Within r2SCAN, PtAu2ZrO5 in Pm, No. 6 is found to have a magnetization M of 0.00 μB/atom.